With VASP (PBEsol), we obtain for 4H-SiC grown at T = 1400 °C with anion share 1 and doped with Al to 10^20.1 cm^-3 a log10 of the holes per cm³ of 19.57 and a supersaturation of 0.172 eV.